Q: What does r2SCAN give for Co2Ni2Be [I4/mmm]?
A: The net magnetic moment μ is 0.00 Bohr magnetons per atom.